First-principles data

## gaseous As(SiH3)2, name: bis(silyl)arsenic
binary-encounter-Bethe (BEB) theory on G0W0 levels//ωB97X-D3(BJ) results
remark: not checked against measurements
total electron-impact ionization cross section at 10 eV: 0.174 Å²
total electron-impact ionization cross section at 12 eV: 1.13 Å²
total electron-impact ionization cross section at 15 eV: 3.41 Å²
total electron-impact ionization cross section at 20 eV: 7.07 Å²
total electron-impact ionization cross section at 30 eV: 11.6 Å²
total electron-impact ionization cross section at 50 eV: 13.9 Å²